ωB97M-V/C-PCM//B3LYP-D4 run on aqueous reaction SiF₃-CH₃ + H2O (Si–C cleavage, low-k organosilicate cluster model), no further explicit waters, etchant at 1 mol/L, direct path with no adduct (remark: this method missed its lab check; the change with temperature is unreliable) finished: log10 of the Eyring rate per bond in s⁻¹ (80 °C, in pure water) = -16.8, log10 of the Eyring rate per bond in s⁻¹ (160 °C, in pure water) = -12.2
LC-ωPBE-D3(BJ)/SMD//B3LYP-D4 run on aqueous cleavage of the Si-O bond of Si((CH2)3NH2)(OH)2-OSiH3 (a cluster model of a low-k film or a silane's monolayer) by HF, microsolvated by 3 extra waters, 1 mol/L etchant, associative route (remark: this method missed its lab check; the change with temperature is unreliable) finished: log10 of the Eyring rate per bond in s⁻¹ (80 °C, 1 mol/L of etchant) = 4.1
DLPNO-CCSD(T)/CBS//B3LYP-D4 plus ωB97M-V/SMD solvation run on aqueous cleavage of the Si-O bond of Si(OH)2-O in the ring Si(OH)2O(SiH2O) (a cluster model of strained SiO2) by HF with H3O⁺, 3 extra explicit H2O, [preassociated etchant] = 1 M, associative mechanism (remark: this method missed its lab check; the change with temperature is unreliable) finished: log10 of the Eyring rate per bond in s⁻¹ (80 °C, 1 mol/L of preassociated etchant) = 5.0
PBE0-D3(BJ)/SMD//B3LYP-D4 run on Si–H bond scission by OH⁻(aq) in the SiGe model cluster Si(GeH₃)₃–H, microsolvated by 3 extra waters, 1 mol/L etchant, associative route (remark: this method missed its lab check; the change with temperature is unreliable) finished: log10 of the Eyring rate per bond in s⁻¹ (80 °C, 1 mol/L of etchant) = -0.3
PBE0-D3(BJ)/SMD//B3LYP-D4 run on aqueous oxidation of the Si-Ge bond of Si(GeH3)(OH)2-GeH3 (a cluster model of SiGe) by peracetic acid with HF, 3 extra explicit H2O, preassociated etchant at 1 mol/L, multistep oxidation (remark: this method missed its lab check; the change with temperature is unreliable; ωB97M-V's barriers for Ge and SiGe are far above those from measured etch rates) finished: log10 of the Eyring rate per bond in s⁻¹ (80 °C, 1 mol/L of preassociated etchant) = 0.8
LC-ωPBE-D3(BJ)/SMD//B3LYP-D4 run on the aqueous cleavage of the Ga-Sb bond of Ga(OH)2(H2O)-SbH2 (a cluster model of GaSb) by H3PO4, 3 further explicit waters, etchant at 1 mol/L, a path on which the metal first binds the new group (remark: this method missed its lab check; the change with temperature is unreliable; the metal has fewer neighbors than in many solids, so may react far more easily than its film; the metal may hold too few waters; ωB97M-V's barriers on metals are below measured ones) finished: log10 of the Eyring rate per bond in s⁻¹ (80 °C, 1 mol/L of etchant) = 1.6, log10 of the Eyring rate per bond in s⁻¹ (160 °C, 1 mol/L of etchant) = 3.6
LC-ωPBE-D3(BJ)/SMD//B3LYP-D4 run on the aqueous cleavage of the Si-O bond of Si(C(CH3)3)(OH)2-OSiH3 (a cluster model of a low-k film or a silane's monolayer) by OH⁻, 3 further explicit waters, etchant at 1 mol/L, associative path (remark: this method missed its lab check; the change with temperature is unreliable) finished: log10 of the Eyring rate per bond in s⁻¹ (80 °C, 1 mol/L of etchant) = 0.4
ωB97M-V/C-PCM//B3LYP-D4 run on Si–N bond scission by aqueous HF/H₃PO₄ in the SiN_x model cluster Si(NH₂)₂F-NHSiH₃, 3 extra explicit H2O, [preassociated etchant] = 1 M, associative mechanism (remark: this method missed its lab check; the change with temperature is unreliable; probably overstates the barrier, as another protonated group would leave first; ωB97M-V's Si-N barriers are far below those from measured etch rates) finished: log10 of the Eyring rate per bond in s⁻¹ (80 °C, 1 mol/L of preassociated etchant) = 7.3, log10 of the Eyring rate per bond in s⁻¹ (160 °C, 1 mol/L of preassociated etchant) = 6.3
PBE0-D3(BJ)/SMD//B3LYP-D4 run on acid hydrolysis of the Si–N bond of Si(OH)₂-NH in the Si(OH)₂NH(SiH₂NH)₃ ring (silicon nitride cluster model) with H₃O⁺ in aqueous solution, microsolvated by 3 extra waters, 1 mol/L etchant, associative route (remark: this method missed its lab check; the change with temperature is unreliable; ωB97M-V's Si-N barriers are far below those from measured etch rates) finished: log10 of the Eyring rate per bond in s⁻¹ (80 °C, 1 mol/L of etchant) = 4.7, log10 of the Eyring rate per bond in s⁻¹ (160 °C, 1 mol/L of etchant) = 4.2
r²SCAN-D4/SMD//B3LYP-D4 run on neutral Si–O bond hydrolysis in SiF₃–OSiF₃ (SiO₂ cluster model) in water, in neat water with 3 additional explicit waters, associative route (remark: this method missed its lab check; the change with temperature is unreliable) finished: log10 of the Eyring rate per bond in s⁻¹ (80 °C, in pure water) = 9.1, log10 of the Eyring rate per bond in s⁻¹ (160 °C, in pure water) = 8.4
ωB97M-V/C-PCM//B3LYP-D4 run on Si–O bond cleavage in Si(OH)₂F-OSiH₃ (a cluster model of SiO₂) by HCl in aqueous solution, microsolvated by 3 additional H2O, c(preassociated etchant) = 1 mol/L, direct path without an adduct (remark: this method missed its lab check; the change with temperature is unreliable) finished: log10 of the Eyring rate per bond in s⁻¹ (80 °C, 1 mol/L of preassociated etchant) = -0.7
PBE0-D3(BJ)/SMD//B3LYP-D4 run on Si–N bond cleavage in Si(CH₂SiH₃)(OH)₂-NHSiH₃ (a cluster model of SiCN) by OH⁻ in aqueous solution, microsolvated by 3 extra waters, 1 mol/L etchant, associative route (remark: this method missed its lab check; the change with temperature is unreliable; ωB97M-V's Si-N barriers are far below those from measured etch rates) finished: log10 of the Eyring rate per bond in s⁻¹ (80 °C, 1 mol/L of etchant) = 1.5
LC-ωPBE-D3(BJ)/SMD//B3LYP-D4 run on Si–N bond cleavage by HF together with H₃O⁺ in the silicon nitride cluster model Si(NH₂)₂F-NHSiH₃ in aqueous solution, 3 extra explicit H2O, [preassociated etchant] = 1 M, associative mechanism (remark: this method missed its lab check; the change with temperature is unreliable; probably overstates the barrier, as another protonated group would leave first; ωB97M-V's Si-N barriers are far below those from measured etch rates) finished: log10 of the Eyring rate per bond in s⁻¹ (80 °C, 1 mol/L of preassociated etchant) = 8.0
PBE0-D3(BJ)/SMD//B3LYP-D4 run on aqueous cleavage of the Si-Cl bond of Si(OSiH3)3-Cl (a cluster model of SiO2 with leftover Cl) by HF, adduct-free direct pathway, 1 M etchant, 3 added explicit waters (remark: this method missed its lab check; the change with temperature is unreliable) finished: log10 of the Eyring rate per bond in s⁻¹ (80 °C, 1 mol/L of etchant) = 2.6
r²SCAN-D4/SMD//B3LYP-D4 run on the aqueous cleavage of the Si-Si bond of SiH2(OH)-Si(SiH3)(GeH3)2 (a cluster model of SiGe) by HF2⁻, 3 further explicit waters, etchant at 1 mol/L, associative path (remark: this method missed its lab check; the change with temperature is unreliable) finished: log10 of the Eyring rate per bond in s⁻¹ (80 °C, 1 mol/L of etchant) = 4.7
r²SCAN-D4/SMD//B3LYP-D4 run on Ge–O bond cleavage in Ge(OH)₃-OGeH₃ (a cluster model of GeO₂) by HF in aqueous solution, microsolvated by 3 extra waters, 1 mol/L etchant, associative route (remark: this method missed its lab check; the change with temperature is unreliable) finished: log10 of the Eyring rate per bond in s⁻¹ (80 °C, 1 mol/L of etchant) = 6.2
ωB97M-V/C-PCM//B3LYP-D4 run on cleavage of the Si–Si bond in the Si cluster model Si(OH)₃-SiH₃ by aqueous OH⁻, no further explicit waters, etchant at 1 mol/L, associative path (remark: this method missed its lab check; the change with temperature is unreliable; with so few waters the separated reactants lie too high, so the etchant seems too reactive) finished: log10 of the Eyring rate per bond in s⁻¹ (80 °C, 1 mol/L of etchant) = 5.3
LC-ωPBE-D3(BJ)/SMD//B3LYP-D4 run on the aqueous cleavage of the Si-N bond of Si(NH2)2(OH)-NHSiH3 (a cluster model of silicon nitride) by two HF, 3 further explicit waters, etchant at 1 mol/L, its parts already together, associative path (remark: this method missed its lab check; the change with temperature is unreliable; probably overstates the barrier, as another protonated group would leave first; ωB97M-V's Si-N barriers are far below those from measured etch rates) finished: log10 of the Eyring rate per bond in s⁻¹ (80 °C, 1 mol/L of preassociated etchant) = 4.8
LC-ωPBE-D3(BJ)/SMD//B3LYP-D4 run on the aqueous cleavage of the In-N bond of In(OH)F(H2O)-NHIn(OH)2(H2O) (a cluster model of InN) by HF2⁻, 3 further explicit waters, etchant at 1 mol/L, a path on which the metal first binds the new group (remark: this method missed its lab check; the change with temperature is unreliable; the metal has fewer neighbors than in many solids, so may react far more easily than its film; the metal may hold too few waters; ωB97M-V's barriers on metals are below measured ones; forms with a further bridge, which can be much lower, were left out) finished: log10 of the Eyring rate per bond in s⁻¹ (80 °C, 1 mol/L of etchant) = 1.9
PBE0-D3(BJ)/SMD//B3LYP-D4 run on the aqueous cleavage of the Ge-Si bond of GeF3-SiH3 (a cluster model of SiGe) by water, 3 further explicit waters, in pure water, associative path (remark: this method missed its lab check; the change with temperature is unreliable; ωB97M-V's barriers for Ge and SiGe are far above those from measured etch rates) finished: log10 of the Eyring rate per bond in s⁻¹ (80 °C, in pure water) = -15.2, log10 of the Eyring rate per bond in s⁻¹ (160 °C, in pure water) = -11.5
r²SCAN-D4/SMD//B3LYP-D4 run on low-k OSG hydrolysis in water with NH₃ assisting (cluster Si(CH₃)(OH)₂-OSiH₃, Si-O bond broken), microsolvated by 3 extra waters, 1 mol/L etchant, associative route (remark: this method missed its lab check; the change with temperature is unreliable) finished: log10 of the Eyring rate per bond in s⁻¹ (80 °C, 1 mol/L of etchant) = 1.9
ωB97M-V/C-PCM//B3LYP-D4 run on aqueous cleavage of the Si-O bond of SiF3-OPO(OH)2 (a cluster model of phosphosilicate glass) by water (helped by H3PO4), microsolvated by 3 extra waters, 1 mol/L etchant, associative route (remark: this method missed its lab check; the change with temperature is unreliable) finished: log10 of the Eyring rate per bond in s⁻¹ (80 °C, 1 mol/L of etchant) = 8.4, log10 of the Eyring rate per bond in s⁻¹ (160 °C, 1 mol/L of etchant) = 7.0
ωB97M-V/C-PCM//B3LYP-D4 run on aqueous cleavage of the Si-O bond of Si(C3H7)(OH)2-OSiH3 (a cluster model of a low-k film or a silane's monolayer) by HF, microsolvated by 3 extra waters, 1 mol/L etchant, associative route (remark: this method missed its lab check; the change with temperature is unreliable) finished: log10 of the Eyring rate per bond in s⁻¹ (80 °C, 1 mol/L of etchant) = 0.3
LC-ωPBE-D3(BJ)/SMD//B3LYP-D4 run on Si–N bond cleavage in Si(OH)₃-NHCH₃ (a cluster model of SiCN) by HF₂⁻ in aqueous solution, microsolvated by 3 extra waters, 1 mol/L etchant, associative route (remark: this method missed its lab check; the change with temperature is unreliable; ωB97M-V's Si-N barriers are far below those from measured etch rates) finished: log10 of the Eyring rate per bond in s⁻¹ (80 °C, 1 mol/L of etchant) = 7.1
r²SCAN-D4/SMD//B3LYP-D4 run on the aqueous cleavage of the Ge-H bond of Ge(GeH3)3-H (a cluster model of germanium) by OH⁻, 3 further explicit waters, etchant at 1 mol/L, direct path with no adduct (remark: this method missed its lab check; the change with temperature is unreliable; rough, as its top isn't a saddle; ωB97M-V's barriers for Ge and SiGe are far above those from measured etch rates) finished: log10 of the Eyring rate per bond in s⁻¹ (80 °C, 1 mol/L of etchant) = -7.3
ωB97M-V/C-PCM//B3LYP-D4 run on Ge–Si bond cleavage in GeH₂(SiH₃)-SiH₃ (a cluster model of SiGe) by NH₃ in aqueous solution, adduct-free direct pathway, 1 M etchant, 3 added explicit waters (remark: this method missed its lab check; the change with temperature is unreliable; ωB97M-V's barriers for Ge and SiGe are far above those from measured etch rates) finished: log10 of the Eyring rate per bond in s⁻¹ (80 °C, 1 mol/L of etchant) = -15.7
ωB97M-V/C-PCM//B3LYP-D4 run on the aqueous cleavage of the Ge-O bond of Ge(OH)F2-OGe(OH)3 (a cluster model of GeO2) by HF, 3 further explicit waters, etchant at 1 mol/L, associative path (remark: this method missed its lab check; the change with temperature is unreliable) finished: log10 of the Eyring rate per bond in s⁻¹ (80 °C, 1 mol/L of etchant) = 5.2
ωB97M-V/C-PCM//B3LYP-D4 run on Si–N bond cleavage in the silicon nitride cluster model Si(NHSiH₃)₂F-NHSiH₃ by two HF molecules in aqueous solution, 3 extra explicit H2O, [preassociated etchant] = 1 M, associative mechanism (remark: this method missed its lab check; the change with temperature is unreliable; ωB97M-V's Si-N barriers are far below those from measured etch rates) finished: log10 of the Eyring rate per bond in s⁻¹ (80 °C, 1 mol/L of preassociated etchant) = 3.9
r²SCAN-D4/SMD//B3LYP-D4 run on Si–Si bond-breaking reaction of NH₄⁺/F⁻ with Si(SiH₃)F₂-SiH₃, a cluster model for silicon, in water, 3 extra explicit H2O, [preassociated etchant] = 1 M, associative mechanism (remark: this method missed its lab check; the change with temperature is unreliable) finished: log10 of the Eyring rate per bond in s⁻¹ (80 °C, 1 mol/L of preassociated etchant) = 3.5
r²SCAN-D4/SMD//B3LYP-D4 run on aqueous cleavage of the Si-O bond of Si(OH)3-OPO(OH)2 (a cluster model of phosphosilicate glass) by water (helped by H3PO4), microsolvated by 3 extra waters, 1 mol/L etchant, associative route (remark: this method missed its lab check; the change with temperature is unreliable) finished: log10 of the Eyring rate per bond in s⁻¹ (80 °C, 1 mol/L of etchant) = 5.3, log10 of the Eyring rate per bond in s⁻¹ (160 °C, 1 mol/L of etchant) = 6.1
LC-ωPBE-D3(BJ)/SMD//B3LYP-D4 run on Si-O hydrolysis step in acidic wet etching of SiO₂ (modeled by the Si(OH)₃-OSi(OH)₃ cluster) with aqueous H₃O⁺, microsolvated by 4 extra waters, 1 mol/L etchant, associative route (remark: this method missed its lab check; the change with temperature is unreliable; probably too high, as the hydronium must stay beside the bond) finished: log10 of the Eyring rate per bond in s⁻¹ (80 °C, 1 mol/L of etchant) = -1.6, log10 of the Eyring rate per bond in s⁻¹ (160 °C, 1 mol/L of etchant) = -1.0
LC-ωPBE-D3(BJ)/SMD//B3LYP-D4 run on aqueous-phase reaction in which the HO₂⁻ anion oxidizes the Si-H bond of a SiH₂(SiH₃)-H cluster used to model silicon, with 3 extra water molecules treated explicitly, 1 mol L⁻¹ etchant, oxidation via a multistep mechanism (remark: this method missed its lab check; the change with temperature is unreliable) finished: log10 of the Eyring rate per bond in s⁻¹ (80 °C, 1 mol/L of etchant) = -4.1